DFT results

DFT-HSE06 predicts that CaPtSiGe2 [I4mm] ((110)-plane biaxial strain: +1.2%) (remark: without LO-TO splitting) has a highest phonon wavenumber at q = 0 (without LO–TO splitting) of 361 cm-1.

PET-MAD-S 1.6 (machine-learned potential) gives intermetallic AgTi5 [P-6m2] (remark: without LO-TO splitting) a highest phonon wavenumber at q = 0 (without LO–TO splitting) of 253 cm-1.